Calculated properties

PBE+D3(BJ) predicts that the (110) surface of Ag2Sr [Imma, orthorhombic] (film 6.2 angstroms in thickness) has a work function of 3.26 eV.
PBEsol gives the (110) surface of MnPd2Li [Fm-3m] (6.4 Å film) a work function of 4.32 eV.